Computed values

[r²SCAN] a-InGaZnO4, O atom (bonded to 1 In, 1 Ga and 1 Zn; 3.66 Å from the defect) at interstitial H (charge +1; as a hydroxyl; nearest metals Zn at 2.5 Å, In at 2.6 Å, Ga at 3.0 Å, In at 3.0 Å and In at 3.2 Å) (remark: such values missed their lab check; a learned potential made the glass; includes a lasting rearrangement of the glass): ¹⁷O quadrupolar coupling constant C_Q = 3.68 MHz, electric field gradient asymmetry parameter = 0.74